Simulation summary

α-germanium, Cu interstitial (Cuᵢ), charge-state-specific ground-state geometry; r2SCAN; isotropic principal value of the elastic dipole (positive if it expands the crystal) (charge +1, Fermi level at the valence band top) 4.2 eV
α-cristobalite SiO₂(101) slab bearing 4.9 single silanols (≡Si-OH) per square nanometer of surface, band of the O-H stretch of weakly hydrogen-bonded OH bonded to Si (the higher in wavenumber of 2 such; 4 modes per cell) at the reacting site after the step O-H* + MoOCl4 → O-MoOCl3* + HCl, lateral cell size 1.6 nm²; rev-vdW-DF2 (remark: not checked against measurements; the product may have lower forms); infrared intensity (per cell, field normal to the surface) 110 km/mol
gaseous bis(acetylacetonato)zinc (Zn(acac)2), C atom (bonded to 3 H and C; one of 4 alike), free gas-phase molecule; PBEsol ΔSCF on r2SCAN+rVV10 geometries (remark: its lab check passed, but lacked some of these elements); core-level C 1s binding energy (from the vacuum level, calibrated to one measured line) 290.62 eV; core-level C 1s binding-energy shift (relative to C bonded to 4 H in gaseous CH4) -0.22 eV
non-crystalline In–Ga–Zn oxide with [In]:[Ga]:[Zn] = 1:4:1, Ga atom (bonded to 5 O; to 4 O without the defect; 3.82 Å from the defect) at an O vacancy holding one H (charge -1; as H on metal; the missing O was bonded to 1 In and 2 Ga; nearest metals Ga at 1.4 Å, In at 1.9 Å, Ga at 2.1 Å, In at 3.4 Å and Ga at 3.5 Å); r2SCAN (remark: not checked against measurements; a learned potential made the glass; metals trap two of the electrons, and in HSE06 such forms are almost never as stable as charge +1; without the cell's charged background, about 0.2 eV higher per unit of positive charge; with the core hole its sign may differ); initial-state Ga 1s binding-energy shift (relative to its element's mean in the defect-free film) -0.02 eV; initial-state Ga 1s binding-energy shift (relative to the same atom without the defect) -0.18 eV
the gas-phase ion-pair formation e⁻ + Ga(CH2Ph)Cl2 → GaCl2⁻ + CH2Ph⁺ + e⁻; B2GP-PLYP-D3(BJ)//ωB97X-D3(BJ) (remark: not checked against measurements); thermochemical threshold energy at 0 K 6.81 eV
α-aluminum(III) oxide, Fe on the Al site (Fe_Al), M_tot = 2 μ_B at q = +1, M_tot = 3 μ_B at q = 0, metastable state at q = 0; DD-r2SCAN (remark: a lower electronic state was found; such values missed their lab check); vertical emission energy if radiative (electron capture at charge +1) 6.11 eV; vertical photoionization energy (electron release from charge 0) 8.90 eV; vertical emission energy if radiative (hole capture at charge 0) 1.25 eV; vertical photoionization energy (hole release from charge +1) 4.04 eV
two-quintuple-layer α-In₂Se₃ slab (tetrahedral sides adjoining the van der Waals gap) during interlayer slip from AcBbA-BcCaB to AcBbA-CaAbC, site letters run upward through the stack, cations lowercase and anions uppercase; LDA (remark: not checked against measurements; a layer's own planes slip at some shifts, so it may keep its form only by symmetry; the LDA lacks long-range dispersion); interlayer binding energy 10.10 meV/Å²
amorphous In-Ga-O with In:Ga = 1:1, In atom (neighbours O at 2.09, 2.14, 2.14, 2.19 and 2.28 Å; nearest metal In at 3.03 Å; 3.03 Å from the defect) at interstitial H (charge +1; as a hydroxyl; nearest metals In at 2.6 Å, In at 2.7 Å, In at 2.7 Å, In at 3.0 Å and Ga at 3.0 Å); r2SCAN (remark: not checked against measurements; a learned potential made the glass; includes a lasting rearrangement of the glass; without the cell's charged background, about 0.2 eV higher per unit of positive charge; with the core hole its sign may differ); initial-state In 1s binding-energy shift (relative to its element's mean in the defect-free film) 0.76 eV; initial-state In 1s binding-energy shift (relative to the same atom without the defect) 0.24 eV
pristine W(110), reaction HfCp2Cl2 → Hf(C5H5)2Cl* + Cl* (HfCp2Cl2 = dichlorobis(cyclopentadienyl)hafnium) at a full inhibitor layer of (dimethylamino)trimethylsilane (bound by SiMe3(NMe2) → SiC5H14N* + ½ H2; 2.0 per nm²), lateral cell area: 1.48 nm²; rev-vdW-DF2//r2SCAN+rVV10 (remark: not checked against measurements; its electronic state is in doubt; the inhibitors move aside, over an unknown barrier); transition-state energy (relative to the separated reactants) 0.71 eV; activation barrier (from the adsorbed state) 1.21 eV
Cu [Fm-3m], cleavage through a sheet of Li on Cu sites in the (111) plane, 4.52 Li per nm² or 1 per 4 primitive cells of the plane, neutral cell, cut between atomic planes 2.06 Å apart; RPBE on rescaled r2SCAN geometries (remark: not checked against measurements); change in the rigid work of separation per Li atom (from the pure crystal's) -0.11 eV; peak traction (in rigid separation, estimated at r2SCAN's peak opening) 16.1 GPa; relative change in the peak traction (from the pure crystal's, estimated at r2SCAN's peak opening) -6.9 %
amorphous InGaZnO4 of low density (5.24 g/cm³), O atom (bonded to 1 In, 2 Ga and 1 Zn at 1.93 to 2.19 Å), defect-free, quenched sample 1; LAK on r2SCAN geometries (remark: such values missed their lab check; a learned potential made the glass); quadrupole coupling C_Q of ¹⁷O -1.71 MHz
Cl-covered Si(001)-2×1, reaction SiH4(g) + Cl* → SiH3* + HCl(g) (exchange with a surface group; the two bonds swap partners) at a surface Ge atom next to Ge, 2.36 nm² slab cell; r2SCAN+rVV10 (remark: not checked against measurements; other bonds change too); activation barrier (from the adsorbed state) 1.59 eV; transition-state energy (relative to the separated reactants) 1.45 eV; reverse barrier (from the adsorbed products) 1.14 eV
MoO₂Cl₂/GaN(101̄0), clean surface, not dissociated, surface concentration 1.01E14 cm-2; r2SCAN+rVV10 (remark: partly dissociated, with a bond stretched by over 18%; at best metastable, as a reacted form is lower in r2SCAN+rVV10); net Bader charge on the adsorbate -0.36 e; vacuum level shift on adsorption 0.65 eV
bimolecular gas-phase abstraction step SiCl₃ + SiHCl₃ → SiCl₄ + SiHCl₂; r2SCAN-D4//ωB97X-D3(BJ); reaction enthalpy at 298 K 6.6 kJ/mol
hcp Ru (112̄2)[11̄00] symmetric tilt grain boundary containing Cl, 0.95 nm² per solute atom; r2SCAN (remark: not checked against measurements; the host has moments that may be an artifact); free-surface segregation energy from a substitutional site in bulk Ru (negative if bound) (solute at its most stable site on either fracture surface) -6.65 eV
BN (boron nitride) [F4̄3m], B vacancy (V_B), charge -1, spin 1, about Cs symmetry, nucleus: N with 4 B at 1.56 to 1.59 Å, 2.45 Å from the atom with the most spin, mean of 4 alike; r2SCAN on HSE06 geometries (remark: in a test radical the isotropic part was over 25% off the all-electron value); isotropic ¹⁴N hyperfine coupling a 4.11 MHz; axial ¹⁴N hyperfine coupling b (A∥ = a + 2b) 1.33 MHz
the product complex of the gas-phase ligand exchange GeCl4 + Al(CH3)3 → GeCl3CH3 + Al(CH3)2Cl, singlet; ωB97M-V//ωB97X-D3(BJ) (remark: not checked against measurements); enthalpy at 298 K relative to the separated reactants -160.2 kJ/mol
gaseous Ir(NH2)3, name: triamidoiridium; ωB97X-D3(BJ); Hirshfeld charge on the Ir atom 0.16 e; Hirshfeld charge on each amido ligand -0.05 e
the aqueous reaction SiF3(OSiH3) + H2O2 → SiF3(OOH) + SiH3(OH), undissociated molecules at 1 mol/L in pure water, no explicit solvent; r2SCAN-D4/SMD//B3LYP-D4 (remark: checked against only a few measurements); Gibbs energy of reaction at 25 °C 39.1 kJ/mol
H interstitial near the Al₂O₃/GaN(0001) interface, 4.6 Å into the amorphous Al2O3 from interface 2, the N face, (000-1), of GaN against Al2O3, bonded to 1 O at charge +1, bonded to 1 Al at charge -1, Fermi level at the VBM of GaN, against H2 molecules; r2SCAN (remark: one site in one model; its depth differs with its charge; not checked against measurements); formation energy (charge +1) -1.46 eV
gaseous CHCl=CHCl⁺, doublet, cation of: (Z)-1,2-dichloroethylene; ωB97X-D3(BJ) (remark: the ion is twisted about the double bond); Hirshfeld charge on each Cl atom 0.28 e; Hirshfeld charge on each CH group 0.21 e; Hirshfeld spin population on each Cl atom 0.23; Hirshfeld spin population on each CH group 0.26
A-type lanthanum sesquioxide, complex formed by an O vacancy and a H interstitial (V_O–Hᵢ), charge -2, spin 3/2, on the O site with 4 La at a mean 2.39 Å, about C3v symmetry, nucleus: O with 6 La at 2.68 to 2.83 Å, 6.52 Å from the atom with the most spin, mean of 3 alike; DD-PBE0 on HSE06 geometries (remark: the ground state is unsure); isotropic ¹⁷O hyperfine coupling a -2.01 MHz; axial ¹⁷O hyperfine coupling b (A∥ = a + 2b) -0.32 MHz; quadrupole coupling eQVzz/h of ¹⁷O 0.61 MHz; net spin on the atom (in its Voronoi cell) 0.010 electrons
HF₂⁻-mediated Al–O bond scission in the Al₂O₃ model cluster Al(OH)F(H₂O)-OAl(OH)₂(H₂O) in water, pathway with the entering group first bound to the metal, at 1 M etchant with 3 more explicit waters; PBE0-D3(BJ)/SMD//B3LYP-D4 (remark: this method missed its lab check; includes the metal's uptake of water; the metal may hold too few waters; forms with a further bridge, which can be much lower, were left out); Gibbs energy of the reactant complex relative to the separated reactants (25 °C) -3.0 kJ/mol; Gibbs energy of the first transition state relative to the separated reactants (Al-F forms and H transfer, 25 °C) 14.4 kJ/mol; Gibbs energy of the first intermediate relative to the separated reactants (with the bond whole and a new group other than water on the metal, 25 °C) -53.7 kJ/mol; Gibbs energy of the second transition state relative to the separated reactants (Al-F forms, 25 °C) -22.3 kJ/mol; Gibbs energy of the second intermediate relative to the separated reactants (with the bond whole and a new group other than water on the metal, 25 °C) -78.3 kJ/mol; Gibbs energy of the third transition state relative to the separated reactants (Al-O breaks, 25 °C) -43.1 kJ/mol
reaction Si2H6* → SiH3SiH2* + H* on Si-terminated CoSi2(111) precovered with 5.4 SiCl per nm², simulation cell of 1.12 nm² in the surface plane; RPBE//rev-vdW-DF2 (remark: the clean surface's value is doubtful; it binds differently on the clean surface); energy of the transition state less that on the clean surface, both relative to the gas 1.08 eV